{"formula": "Ti₃ZrSi₄O₁₆", "sg": "C2", "xc": "PBEsol", "remark": "doubtful: it relaxed to a cell whose proportions differ from the given one's by over 8%", "V/N [Å^3/atom]": 9.1}
{"formula": "Sr4CrMoO8", "sg": "Cmmm", "xc": "PET-OMat-S (machine-learned potential)", "V/N [Å^3/atom]": 14.2}